With r2SCAN, we obtain for the tungsten oxide WO3 in P2, no. 3 a net magnetic moment of 0.0 μB per atom.

Calculations on the yttrium zirconium boride YZrB4 in P6/mmm, no. 191 with r2SCAN yield a net magnetic moment of 0.0 μB per atom.